formula  symmetry  case  functional  remark  result  measured
Ti4C3N  Pm-3m, cubic  uniaxial strain ∥ [001]: +3%, transverse dimensions constant  DFT (LDA)  -  electronic density of states near the Fermi level (within about 0.2 eV) 0.223 states/eV per atom; energy difference ΔE with respect to the unstrained lattice 14.79 meV atom⁻¹; uniaxial tensile stress (negative in compression) 15.74 GPa  -
Mn3Rh2Al3  P-6m2  -  DFT-PBEsol  -  electronic density of states near the Fermi level (within about 0.2 eV) 0.723 states/eV per atom; spin polarization near the Fermi level -23.97 %; max. atomic spin moment m_s 3.322 Bohr magnetons  -
HfVSi2  Pmmm  -  DFT-PBEsol  -  electronic density of states near the Fermi level (within about 0.2 eV) 0.704 states/eV per atom  -
In2PSb  P4/mmm, tetragonal  -  DFT (LDA)  -  electronic density of states near the Fermi level (within about 0.2 eV) 0.558 states/eV per atom; average electron speed at the Fermi level 7.840 10⁵ m/s  -
Zr3NbC4  R-3m  +1% biaxial strain in the (0001) plane  DFT (LDA)  -  electronic density of states near the Fermi level (within about 0.2 eV) 0.279 states/eV per atom  -
Pt  Fm-3m, cubic  -  DFT-PBEsol  -  electronic density of states near the Fermi level (within about 0.2 eV) 1.793 states/eV per atom; average electron speed at the Fermi level 4.309 10⁵ m/s; arithmetic mean of the Voigt and Reuss shear moduli 67.88 GPa; elastic stiffness coefficient c12 254.8 GPa; elastic stiffness coefficient c44 80.51 GPa; Poisson's ratio ν_H in the Hill approximation 0.391  shear modulus = 61 GPa (polycrystal, 291 K, pure, cast), C12 = 250.7 GPa (single crystal, 300 K), C44 = 76.5 GPa (fcc), Poisson's ratio = 0.39 (fcc, 293 K)
Hf2Ti2VN5  Imm2, orthorhombic  -  revTPSS  -  electronic density of states near the Fermi level (within about 0.2 eV) 0.456 states/eV per atom; spin polarization near the Fermi level 13.12 %  -
B2 PdCu  Pm-3m, cubic  at p = 12 GPa  DFT (r2SCAN)  doubtful  electronic density of states near the Fermi level (within about 0.2 eV) 0.558 states/eV per atom  -